crystal	system	functional	remark	result
amorphous In-Ga-Zn-O (In:Ga:Zn = 3:1:1)	O atom (bonded to 3 In; 3.28 Å from the defect) at an O vacancy (charge 0; the missing O was bonded to 2 In and 1 Ga; nearest metals In at 1.6 Å, Ga at 1.7 Å, In at 2.2 Å, In at 3.1 Å and Zn at 3.5 Å)	HSE06 on r2SCAN geometries	such values missed their lab check; a learned potential made the glass	¹⁷O C_Q 4.54 MHz
non-crystalline Ga-Zn oxide of metal composition Ga:Zn = 1:5	O atom (bonded to 2 Ga and 2 Zn; 3.00 Å from the defect) at an O vacancy (charge 0; the missing O was bonded to 1 Ga and 2 Zn; nearest metals Zn at 1.6 Å, Zn at 1.6 Å, Ga at 1.6 Å, Zn at 3.2 Å and Zn at 3.4 Å)	HSE06 on r2SCAN geometries	such values missed their lab check; a learned potential made the glass; the sign means little, as η is near 1	¹⁷O C_Q 3.19 MHz
amorphous In-Ga-Zn oxide (In:Ga:Zn = 2:3:1)	O atom (bonded to 2 Ga and 1 Zn; 3.15 Å from the defect) at an O vacancy holding two H (charge 0; as two H on metals; the missing O was bonded to 2 In and 1 Ga; nearest metals Ga at 1.8 Å, In at 2.1 Å, In at 2.5 Å, Ga at 3.0 Å and Zn at 3.0 Å)	LAK on r2SCAN geometries	such values missed their lab check; a learned potential made the glass	¹⁷O C_Q 5.44 MHz
amorphous In-Ga oxide (In:Ga = 1:2)	O atom (neighbours Ga at 1.83 Å (which has 4 O), Ga at 1.89 Å (4 O), Ga at 1.99 Å (5 O); 2.67 Å from the defect) at interstitial H (charge -1; as H on metal; nearest metals In at 1.8 Å, Ga at 1.9 Å, Ga at 2.6 Å, In at 2.7 Å and Ga at 3.2 Å)	LAK on r2SCAN geometries	such values missed their lab check; a learned potential made the glass; usually not the lowest form at this charge	¹⁷O C_Q 5.94 MHz; EFG tensor asymmetry 0.39
non-crystalline In-Zn oxide of metal composition In:Zn = 1:3	O atom (bonded to 2 In and 2 Zn; 3.28 Å from the defect) at an O vacancy holding two H (charge 0; as two H on metals; the missing O was bonded to 4 Zn; nearest metals Zn at 1.7 Å, Zn at 2.0 Å, Zn at 2.5 Å, Zn at 3.1 Å and Zn at 3.4 Å)	HSE06 on r2SCAN geometries	such values missed their lab check; a learned potential made the glass; includes a lasting rearrangement of the glass; the sign means little, as η is near 1	¹⁷O C_Q -1.64 MHz
amorphous In-Ga-Zn oxide (In:Ga:Zn = 4:1:1)	O atom (bonded to 3 In and 1 Zn; 3.34 Å from the defect) at interstitial H (charge +1; as a hydroxyl; nearest metals In at 2.4 Å, In at 2.6 Å, In at 2.7 Å, Ga at 2.8 Å and Ga at 2.8 Å)	HSE06 on r2SCAN geometries	such values missed their lab check; a learned potential made the glass; includes a lasting rearrangement of the glass	¹⁷O C_Q 1.37 MHz
amorphous Ga-Zn oxide (Ga:Zn = 5:1)	O atom (bonded to 1 Ga and 2 Zn; 3.95 Å from the defect) at an O vacancy (charge 0; the missing O was bonded to 3 Ga; nearest metals Ga at 1.5 Å, Ga at 1.6 Å, Ga at 2.8 Å, Ga at 3.1 Å and Ga at 3.7 Å)	HSE06 on r2SCAN geometries	such values missed their lab check; a learned potential made the glass	¹⁷O C_Q 5.12 MHz
amorphous In-Ga-Zn oxide (In:Ga:Zn = 2:1:3)	O atom (bonded to 1 In, 1 Ga and 2 Zn; 2.50 Å from the defect) at an O vacancy with one H 2.6 Å away (charge -1; as H on metal; the missing O was bonded to 3 In and 1 Zn; the metals nearest to the vacant site are In at 1.8 Å, Zn at 2.3 Å, In at 2.3 Å, In at 2.6 Å and Zn at 2.8 Å)	LAK on r2SCAN geometries	such values missed their lab check; a learned potential made the glass; it may ionize in a larger cell; metals trap two of the electrons, and in HSE06 such forms are almost never as stable as charge +1	¹⁷O C_Q -2.76 MHz
non-crystalline In-Zn oxide of metal composition In:Zn = 1:2	O atom (bonded to 1 In and 3 Zn; 2.78 Å from the defect) at an O vacancy holding two H (charge 0; as two H on metals; the missing O was bonded to 2 In and 2 Zn; nearest metals Zn at 1.9 Å, In at 2.4 Å, Zn at 2.6 Å, In at 2.8 Å and Zn at 3.0 Å)	r2SCAN	such values missed their lab check; a learned potential made the glass	¹⁷O C_Q 1.44 MHz; EFG tensor asymmetry 0.82
amorphous In-Ga-Zn-O (In:Ga:Zn = 1:4:1)	O atom (bonded to 1 In and 2 Ga; 3.75 Å from the defect) at an O vacancy holding one H (charge -1; as H on metal; the missing O was bonded to 1 In, 1 Ga and 1 Zn; nearest metals Ga at 1.5 Å, In at 1.8 Å, Zn at 2.3 Å, In at 3.4 Å and Ga at 3.6 Å)	r2SCAN	such values missed their lab check; a learned potential made the glass; metals trap two of the electrons, and in HSE06 such forms are almost never as stable as charge +1	¹⁷O C_Q 5.89 MHz; EFG tensor asymmetry 0.56
non-crystalline Ga-Zn oxide of metal composition Ga:Zn = 1:1	O atom (bonded to 2 Ga and 1 Zn at 1.82 to 2.04 Å), undefected host, quenched structure no. 7	r2SCAN with semicore states	such values missed their lab check; a learned potential made the glass; the sign means little, as η is near 1	¹⁷O C_Q 5.64 MHz
amorphous In-Ga-Zn-O (In:Ga:Zn = 1:3:2)	O atom (bonded to 2 Ga and 1 Zn; 2.20 Å from the defect) at an O vacancy (charge +2; the missing O was bonded to 1 In, 1 Ga and 2 Zn; nearest metals Ga at 1.9 Å, Zn at 2.3 Å, Zn at 2.3 Å, In at 2.8 Å and Zn at 3.4 Å)	HSE06 on r2SCAN geometries	such values missed their lab check; a learned potential made the glass	¹⁷O C_Q 5.42 MHz
non-crystalline In-Ga oxide of metal composition In:Ga = 2:1	O atom (bonded to 2 In and 2 Ga; 2.88 Å from the defect) at an O vacancy holding one H (charge +1; as H on metal; the missing O was bonded to 2 In and 2 Ga; nearest metals In at 1.9 Å, Ga at 2.0 Å, In at 2.1 Å, Ga at 2.9 Å and Ga at 3.6 Å)	LAK on r2SCAN geometries	such values missed their lab check; a learned potential made the glass; includes a lasting rearrangement of the glass; the sign means little, as η is near 1	¹⁷O C_Q -1.50 MHz
non-crystalline Ga-Zn oxide of metal composition Ga:Zn = 1:2	O atom (neighbours Zn at 1.89 Å (which has 4 O), Zn at 1.92 Å (4 O), Zn at 2.00 Å (4 O), Zn at 2.13 Å (3 O); 3.31 Å from the defect) at an O vacancy (charge 0; the missing O was bonded to 1 Ga and 2 Zn; nearest metals Zn at 1.6 Å, Zn at 1.6 Å, Ga at 1.6 Å, Zn at 3.3 Å and Zn at 3.4 Å)	r2SCAN	such values missed their lab check; a learned potential made the glass; the sign means little, as η is near 1	¹⁷O C_Q -1.29 MHz; EFG tensor asymmetry 0.93
amorphous In-Zn oxide (In:Zn = 2:1)	O atom (bonded to 3 In and 1 Zn at 1.98 to 2.19 Å), defect-free, quenched sample 6	LAK on r2SCAN geometries	such values missed their lab check; a learned potential made the glass	¹⁷O C_Q 3.31 MHz
amorphous In-Ga-Zn-O (In:Ga:Zn = 1:2:1)	O atom (bonded to 1 In and 2 Ga; 2.81 Å from the defect) at an O vacancy (charge 0; the missing O was bonded to 1 In, 1 Ga and 1 Zn; nearest metals In at 1.3 Å, Ga at 1.7 Å, Zn at 3.2 Å, In at 3.4 Å and Zn at 3.5 Å)	LAK on r2SCAN geometries	such values missed their lab check; a learned potential made the glass; includes a lasting rearrangement of the glass	¹⁷O C_Q 5.79 MHz
non-crystalline In-Ga oxide of metal composition In:Ga = 1:1	O atom (bonded to 2 In and 1 Ga; 3.33 Å from the defect) at an O vacancy holding one H (charge +1; as H on metal; the missing O was bonded to 1 In and 2 Ga; nearest metals Ga at 1.6 Å, In at 2.1 Å, Ga at 2.1 Å, In at 3.5 Å and Ga at 3.7 Å)	HSE06 on r2SCAN geometries	such values missed their lab check; a learned potential made the glass	¹⁷O C_Q 4.00 MHz
non-crystalline In-Ga oxide of metal composition In:Ga = 3:1	O atom (bonded to 1 In and 2 Ga at 1.81 to 2.13 Å), undefected host, quenched structure no. 8	r2SCAN with semicore states	such values missed their lab check; a learned potential made the glass	¹⁷O C_Q 6.12 MHz
amorphous In-Zn oxide (In:Zn = 5:1)	O atom (bonded to 2 In and 2 Zn; 2.71 Å from the defect) at interstitial H (charge +1; as a hydroxyl; nearest metals In at 2.4 Å, In at 2.6 Å, Zn at 2.8 Å, In at 2.8 Å and In at 2.8 Å)	HSE06 on r2SCAN geometries	such values missed their lab check; a learned potential made the glass; the sign means little, as η is near 1	¹⁷O C_Q -3.74 MHz
amorphous In-Ga oxide (In:Ga = 1:5)	O atom (bonded to 1 In and 2 Ga at 1.89 to 2.10 Å), defect-free, quenched sample 4	LAK on r2SCAN geometries	such values missed their lab check; a learned potential made the glass	¹⁷O C_Q 5.68 MHz
non-crystalline Ga-Zn oxide of metal composition Ga:Zn = 2:1	O atom (bonded to 1 Ga and 2 Zn; 2.97 Å from the defect) at interstitial H (charge +1; as a hydroxyl; nearest metals Ga at 2.4 Å, Zn at 2.5 Å, Zn at 2.6 Å, Ga at 2.8 Å and Ga at 3.1 Å)	r2SCAN	such values missed their lab check; a learned potential made the glass	¹⁷O C_Q 5.24 MHz; EFG tensor asymmetry 0.85
amorphous In-Ga-Zn-O (In:Ga:Zn = 4:2:3)	O atom (bonded to 2 In and 2 Ga; to 1 In and 2 Ga without the defect; 3.38 Å from the defect) at an O vacancy (charge 0; the missing O was bonded to 2 In and 1 Zn; nearest metals In at 1.8 Å, Zn at 2.0 Å, In at 2.1 Å, In at 3.5 Å and Ga at 3.5 Å)	LAK on r2SCAN geometries	such values missed their lab check; a learned potential made the glass	¹⁷O C_Q 2.91 MHz
amorphous InGaZnO4 quenched at 3 K/ps	O atom (bonded to 3 In and 1 Ga; 3.27 Å from the defect) at interstitial H (charge +1; as a hydroxyl; nearest metals Ga at 2.4 Å, Zn at 2.5 Å, In at 2.6 Å, In at 3.1 Å and Zn at 3.1 Å)	LAK on r2SCAN geometries	such values missed their lab check; a learned potential made the glass	¹⁷O C_Q 2.98 MHz
amorphous In-Ga-Zn oxide (In:Ga:Zn = 1:1:2)	O atom (bonded to 1 In, 1 Ga and 1 Zn; to 1 In, 1 Ga and 2 Zn without the defect; 3.17 Å from the defect) at an O vacancy holding two H (charge +2; as one H on metal and a hydroxyl; the missing O was bonded to 2 In and 2 Zn; nearest metals Zn at 1.9 Å, In at 2.2 Å, In at 2.5 Å, Zn at 2.6 Å and Ga at 3.3 Å)	LAK on r2SCAN geometries	such values missed their lab check; a learned potential made the glass	¹⁷O C_Q 5.44 MHz
amorphous In-Ga-Zn oxide (In:Ga:Zn = 2:1:2)	O atom (bonded to 3 In and 1 Zn; 3.51 Å from the defect) at an O vacancy holding two H (charge +2; as one H on metal and a hydroxyl; the missing O was bonded to 3 In and 1 Zn; nearest metals Zn at 1.9 Å, In at 2.1 Å, In at 2.2 Å, Ga at 3.7 Å and In at 3.8 Å)	LAK on r2SCAN geometries	such values missed their lab check; a learned potential made the glass	¹⁷O C_Q -2.21 MHz
amorphous In-Ga-Zn oxide (In:Ga:Zn = 1:3:6)	O atom (bonded to 1 Ga and 2 Zn; to 1 Ga and 3 Zn without the defect; 2.10 Å from the defect) at an O vacancy (charge +2; the missing O was bonded to 1 Ga and 2 Zn; nearest metals Zn at 2.3 Å, Zn at 2.4 Å, Zn at 2.9 Å, Ga at 3.0 Å and Ga at 3.1 Å)	LAK on r2SCAN geometries	such values missed their lab check; a learned potential made the glass; includes a lasting rearrangement of the glass	¹⁷O C_Q -4.62 MHz